{"formula": "YRhC₂", "sg": "Amm2, #38", "case": "+2% uniaxial strain along [010], other dimensions held", "xc": "DFT-PBEsol", "lowest zone-centre optic mode frequency (negative when imaginary) [1/cm]": 151.6}
{"formula": "CuSnS3", "sg": "R-3", "xc": "r2SCAN+D3(BJ)", "lowest zone-centre optic mode frequency (negative when imaginary) [1/cm]": 66.18}
{"formula": "In2Ga5As6Sb", "sg": "R3m", "xc": "DFT-PBEsol", "lowest zone-centre optic mode frequency (negative when imaginary) [1/cm]": 27.32}
{"formula": "ordered Ba₀.₅Sr₀.₂₅Ca₀.₂₅", "sg": "Pmmm, #47", "xc": "DFT-PBEsol", "lowest zone-centre optic mode frequency (negative when imaginary) [1/cm]": 26.30, "electron-phonon interaction constant lambda": 0.285, "electronic mean free path ℓ at 300 K [nm]": 7.338}
{"formula": "LaYGaSi", "sg": "F-43m", "xc": "DFT-HSE06", "lowest zone-centre optic mode frequency (negative when imaginary) [1/cm]": 129.8}
{"formula": "ZrNi₂Si₂", "sg": "I4/mmm, #139", "case": "-0.75% biaxial strain in the (110) plane", "xc": "HSE12s", "lowest zone-centre optic mode frequency (negative when imaginary) [1/cm]": 175.3}
{"formula": "Fr2Ga2P2O", "sg": "C2/m", "xc": "DFT-HSE06", "lowest zone-centre optic mode frequency (negative when imaginary) [1/cm]": 36.48}
{"formula": "Ca2SnO4", "sg": "Pbam", "case": "-1.5% biaxial strain in the (001) plane", "xc": "HISS", "lowest zone-centre optic mode frequency (negative when imaginary) [1/cm]": 113.2}
{"formula": "TiNbZn2", "sg": "P4/mmm", "case": "+1% uniaxial strain along [100]", "xc": "DFT-PBEsol", "lowest zone-centre optic mode frequency (negative when imaginary) [1/cm]": 148.3}
{"formula": "IrCoGeSi", "sg": "Pmn2₁, #31", "xc": "PET-OMat-S (machine-learned potential)", "remark": "doubtful: it relaxed to a cell whose proportions differ from the given one's by over 8%", "lowest zone-centre optic mode frequency (negative when imaginary) [1/cm]": 86.82}
{"formula": "Cd2HgZnSe3S", "sg": "Pmm2", "case": "+2.4% biaxial strain in the (001) plane, other dimensions held", "xc": "DFT-HSE06", "lowest zone-centre optic mode frequency (negative when imaginary) [1/cm]": 33.49}
{"formula": "InB4N5", "sg": "Imm2", "case": "at 4.5 GPa", "xc": "DFT-PBEsol", "lowest zone-centre optic mode frequency (negative when imaginary) [1/cm]": 158.9, "isotropic average of the lattice thermal conductivity tensor at 300 K [W/mK]": 84.55, "Tr(κL)/3 at 300 K with zero isotopic mass variance [W/mK]": 91.06}
{"formula": "ordered In₀.₂₅Al₀.₇₅P₀.₅As₀.₅", "sg": "Cm, #8", "xc": "PET-OMAD-S (machine-learned potential)", "lowest zone-centre optic mode frequency (negative when imaginary) [1/cm]": 57.61}
{"formula": "RuAl₂", "sg": "Fddd, #70", "case": "+1.5% uniaxial strain along [010], other dimensions held", "xc": "DFT-r2SCAN", "lowest zone-centre optic mode frequency (negative when imaginary) [1/cm]": 131.6}
{"formula": "Ca₂GaNbO₆", "sg": "I4/m, #87", "xc": "MACE-MPA-0+D3(BJ) (machine-learned potential)", "lowest zone-centre optic mode frequency (negative when imaginary) [1/cm]": -138.9}
{"formula": "L10 iron platinum", "xc": "MACE-MPA-0 (machine-learned potential)", "lowest zone-centre optic mode frequency (negative when imaginary) [1/cm]": 146.0}
{"formula": "CaSn₂Se₃", "sg": "P-3m1, #164", "xc": "DFT-r2SCAN", "lowest zone-centre optic mode frequency (negative when imaginary) [1/cm]": 26.60}
{"formula": "MgCuTeF", "sg": "P4/nmm, #129", "xc": "DFT-HSE06", "lowest zone-centre optic mode frequency (negative when imaginary) [1/cm]": 43.95}
{"formula": "CsHF", "sg": "C2/m, #12", "case": "at 4.5 GPa", "xc": "DFT-r2SCAN", "lowest zone-centre optic mode frequency (negative when imaginary) [1/cm]": 32.63, "mean high-frequency relative permittivity": 2.429, "static refractive index n(0) averaged over directions": 1.558}
{"formula": "Sr₂AuSb", "sg": "P4/mmm, #123", "xc": "DFT-PBEsol", "lowest zone-centre optic mode frequency (negative when imaginary) [1/cm]": 32.58}
{"formula": "HgPb2Br4", "sg": "C2/m", "xc": "DFT-r2SCAN", "lowest zone-centre optic mode frequency (negative when imaginary) [1/cm]": 16.78}
{"formula": "NiAs-type TiSe", "sg": "P63/mmc", "case": "-1% biaxial strain in the (11-20) plane", "xc": "DFT (LDA)", "lowest zone-centre optic mode frequency (negative when imaginary) [1/cm]": 182.7}
{"formula": "Ti₃InN", "sg": "Cmmm, #65", "xc": "DFT-PBEsol", "lowest zone-centre optic mode frequency (negative when imaginary) [1/cm]": 63.50, "electron-phonon interaction constant lambda": 0.612, "electronic mean free path ℓ at 300 K [nm]": 2.454}
{"formula": "Rb2NaTcO4", "sg": "I-4", "xc": "DFT-PBEsol", "lowest zone-centre optic mode frequency (negative when imaginary) [1/cm]": 60.42}
{"formula": "Mg₂CdSc₆In₃", "sg": "C2/m, #12", "case": "+2.4% biaxial strain in the (100) plane", "xc": "DFT-PBEsol", "lowest zone-centre optic mode frequency (negative when imaginary) [1/cm]": 35.07}
{"formula": "Ti₄GaSn", "sg": "P-6m2, #187", "case": "-4.5% biaxial strain in the (11-20) plane", "xc": "DFT-PBEsol", "lowest zone-centre optic mode frequency (negative when imaginary) [1/cm]": 93.25}
{"formula": "LaYO3", "sg": "P-3m1", "case": "+2% uniaxial strain along [0001]", "xc": "DFT-r2SCAN", "lowest zone-centre optic mode frequency (negative when imaginary) [1/cm]": 67.42, "isotropic average of the lattice thermal conductivity tensor at 300 K [W/mK]": 2.847, "phonon thermal conductivity κph in the plane normal to c at 300 K [W/mK]": 2.964, "lattice contribution to the c-axis thermal conductivity at 300 K [W/mK]": 2.614, "Tr(κL)/3 at 300 K with zero isotopic mass variance [W/mK]": 2.848}
{"formula": "lithia", "sg": "Fm-3m, #225", "xc": "rigid-ion Morse (force field)", "lowest zone-centre optic mode frequency (negative when imaginary) [1/cm]": 487.4}
{"formula": "silicon carbide", "sg": "P4₂/mnm, #136", "xc": "GFN1-xTB (tight binding)", "lowest zone-centre optic mode frequency (negative when imaginary) [1/cm]": 137.3}
{"formula": "TaSnSSe₃", "sg": "P3m1, #156", "xc": "rev-vdW-DF2", "lowest zone-centre optic mode frequency (negative when imaginary) [1/cm]": 22.86}
{"formula": "Cu5In", "sg": "C2/m", "case": "-1.5% biaxial strain in the (001) plane", "xc": "DFT-PBEsol", "lowest zone-centre optic mode frequency (negative when imaginary) [1/cm]": 72.67}
{"formula": "Ga2AlBSb4", "sg": "P3m1", "xc": "PET-OMat-S (machine-learned potential)", "lowest zone-centre optic mode frequency (negative when imaginary) [1/cm]": 35.23}